{"compound": "La-doped antipolar orthorhombic Pbca Hf₀.₅Zr₀.₅O₂ with 6.25% La on the cation sites and 1.56% charge-compensating O vacancies on the O sites", "system": "clamped to the polar phase's (111) plane at +2% biaxial strain, in its own lowest orientation, one quasi-random Hf15Zr15La2O63 cell", "method": "r²SCAN+rVV10", "effective coordination number of La": 6.7, "mean bond length of La [Å]": 2.418, "effective coordination number of Hf": 6.7, "mean bond length of Hf [Å]": 2.145, "effective coordination number of Zr": 6.6, "mean bond length of Zr [Å]": 2.156}
{"compound": "lanthanum-doped tetragonal HfO₂ (space group P42/nmc) with La on 6.25% of its cation sites and compensating vacancies on 1.56% of its O sites", "system": "clamped to the polar phase's (001) plane at -3% biaxial strain, in its own lowest orientation, one quasi-random Hf30La2O63 cell", "method": "r²SCAN+rVV10", "remark": "the tetragonal cell is distorted, and is tetragonal only on average", "effective coordination number of La": 8.1, "mean bond length of La [Å]": 2.433, "effective coordination number of Hf": 6.7, "mean bond length of Hf [Å]": 2.115, "effective coordination number of O": 3.4, "mean bond length of O [Å]": 2.124}
{"compound": "t-phase HfO₂ (space group P42/nmc) with 12.5 cation% La and 12.5 cation% Nb", "system": "stress-free, one quasi-random Hf24La4Nb4O64 cell", "method": "r²SCAN+rVV10", "effective coordination number of La": 7.9, "mean bond length of La [Å]": 2.426, "effective coordination number of Hf": 6.6, "mean bond length of Hf [Å]": 2.142, "effective coordination number of Nb": 4.5, "mean bond length of Nb [Å]": 1.925}